TiHfGe2 (Amm2, orthorhombic)
functional: DFT (PBEsol)
density of states within about 0.2 eV of the Fermi level: 0.463 states/eV per atom
mean Fermi velocity: 3.910 10⁵ m/s

alpha-aluminum, (001) surface, film thickness 8.0 Å
functional: optB88-vdW
remark: doubtful
density of states within about 0.2 eV of the Fermi level: 0.497 states/eV per atom

MoNiSi (F-43m), (110) surface, 9.8 Å film
functional: BLYP
density of states within about 0.2 eV of the Fermi level: 1.223 states/eV per atom
spin polarisation near the Fermi level: 28.87 %
largest spin moment on one atom: 0.718 μB

β1-ZnNi, (110) surface, film thickness 3.8 Å
functional: vdW-DF2
remark: doubtful
density of states within about 0.2 eV of the Fermi level: 0.508 states/eV per atom

SrMgScCd, (110) film, about 8 Å thick
functional: MS2
density of states within about 0.2 eV of the Fermi level: 1.104 states/eV per atom

TiNbRu2 (P4/mmm), (110) surface, 6.5 Å film
functional: DFT (PBEsol)
density of states within about 0.2 eV of the Fermi level: 0.791 states/eV per atom

4H-copper, (0001) surface, film thickness 6.3 Å
functional: DFT (PBE)
remark: doubtful
density of states within about 0.2 eV of the Fermi level: 0.357 states/eV per atom

Fe2SSe (P4mm, tetragonal)
functional: r2SCAN meta-GGA
density of states within about 0.2 eV of the Fermi level: 0.574 states/eV per atom
mean Fermi velocity: 2.896 10⁵ m/s

Al2Ti (Cmmm, orthorhombic), (100) surface, film thickness 9.8 Å
functional: r2SCAN meta-GGA
density of states within about 0.2 eV of the Fermi level: 0.585 states/eV per atom

orthorhombic PtSi (Pnma), (100) surface, 11.2 Å film
functional: DFT (PBEsol)
density of states within about 0.2 eV of the Fermi level: 0.280 states/eV per atom

AgLi2P (P6_3/mmc, hexagonal), (0001) surface, film thickness 15.3 Å
functional: DFT (PBE)
density of states within about 0.2 eV of the Fermi level: 0.070 states/eV per atom

Heusler Co2MnSi, (110) surface, film thickness 5.8 Å
functional: DFT-LDA
density of states within about 0.2 eV of the Fermi level: 0.846 states/eV per atom
largest spin moment on one atom: 2.954 μB

SnGe (P6_3/mmc, hexagonal), (11-20) surface, film thickness 8.2 Å
functional: DFT (PBE)
density of states within about 0.2 eV of the Fermi level: 0.584 states/eV per atom

Al2NiMn (P4/mmm, tetragonal)
functional: DFT (PBE)
density of states within about 0.2 eV of the Fermi level: 0.420 states/eV per atom
mean Fermi velocity: 4.735 10⁵ m/s
spin polarisation near the Fermi level: -29.06 %
largest spin moment on one atom: 1.956 μB

B2 HgLa
functional: SCAN
density of states within about 0.2 eV of the Fermi level: 1.197 states/eV per atom
mean Fermi velocity: 3.455 10⁵ m/s

AlNiCoRu (F-43m, cubic), (110) surface, film thickness 8.1 Å
functional: DFT (PBEsol)
density of states within about 0.2 eV of the Fermi level: 1.303 states/eV per atom
spin polarisation near the Fermi level: -10.13 %
largest spin moment on one atom: 1.409 μB

TiTaSi2, slab cut parallel to the (100) plane, thickness t ≈ 10 Å (ordered-cell indices), W substitution at the outermost Ti sites
functional: DFT-LDA
remark: doubtful
density of states within about 0.2 eV of the Fermi level: 0.740 states/eV per atom

CuAlPBr (R3m), sheet, 2 layers
functional: DFT-LDA
density of states within about 0.2 eV of the Fermi level: 0.484 states/eV per atom

ScLaTe (P4/nmm, tetragonal), (100) surface, film thickness 8.9 Å
functional: DFT (PBE)
density of states within about 0.2 eV of the Fermi level: 1.147 states/eV per atom

Cu2Sb-type MnAlGe (P4/nmm)
functional: DFT (PBE)
density of states within about 0.2 eV of the Fermi level: 0.498 states/eV per atom
spin polarisation near the Fermi level: -38.90 %
largest spin moment on one atom: 1.817 μB
experiment: ordered moment 1.7 μB (Cu2Sb type, for Mn, M(I) site)

CuFe (P4/mmm, tetragonal), (110) surface, film thickness 3.5 Å
functional: DFT (PBEsol)
density of states within about 0.2 eV of the Fermi level: 1.079 states/eV per atom
spin polarisation near the Fermi level: -73.46 %
largest spin moment on one atom: 2.706 μB

TaSiAs (P4/nmm, tetragonal), (100) surface, film thickness 7.0 Å
functional: DFT (PBEsol)
density of states within about 0.2 eV of the Fermi level: 0.637 states/eV per atom

CuCa2 (Pnma, orthorhombic), (010) surface, film thickness 8.3 Å
functional: DFT (PBEsol)
density of states within about 0.2 eV of the Fermi level: 0.802 states/eV per atom

ZnAgCa2 (Amm2, orthorhombic), (010) surface, film thickness 4.0 Å
functional: DFT (PBEsol)
density of states within about 0.2 eV of the Fermi level: 0.685 states/eV per atom